Cu₃TcBr₂F₆ (C2/m) by r²SCAN -> ΔHf -1.55 eV/atom
Rb₂PbPu₃O₁₂ (P-1) by r2SCAN+U -> calculated energy gap 1.53 eV
Nd₃OsO₇ (Cmcm) by r²SCAN -> elastic tensor component C44 60.6 GPa, elastic tensor component C55 90.8 GPa, elastic tensor component C66 79.1 GPa
CuCo4GaSe8 (F-43m) by r²SCAN -> CBM effective mass 0.73 m₀
Zr₃RuCu₂ (P-3m1) by r²SCAN -> mean atomic volume 17.3 Å^3/atom
TmNiGa₂ (Cmcm) by r²SCAN -> modulus of rigidity 61.9 GPa, Young's modulus 156 GPa, negative ratio of transverse to axial strain 0.26, mass density 9.27 g/cm3, bulk modulus B 107 GPa, universal anisotropy 0.69
MoNi₈ (I4/mmm) by r²SCAN -> magnetization 0.21 T, spin polarization at the Fermi level -53 %
gallium niobate (GaNbO₄) (I-4) by GW (G0W0@r2SCAN) -> calculated energy gap 7.68 eV